DFT results

Task: estimate the r2SCAN meta-GGA result for LaFeNiAs2 (I-4m2).
Answer: centre of gravity of the occupied Ni 3d states with respect to the Fermi energy -1.94 eV, occupation n_4s per As atom 1.6, centre of gravity of the occupied As 4s states with respect to the Fermi energy -11.78 eV, occupation n_4p per As atom 3.8 and centre of gravity of the occupied As 4p states with respect to the Fermi energy -3.98 eV

Q: What does r2SCAN+U give for Mn2O3(OH) (Pmc21)?
A: The occupation n_3d per Mn atom is 4.8, the occupied Mn 3d band centre relative to the VBM is -3.89 eV, the occupation n_2p per O atom is 5.0, the occupied O 2p band centre relative to the VBM is -3.56 eV, the occupation n_1s per H atom is 0.3 and the occupied H 1s band centre relative to the VBM is -7.26 eV.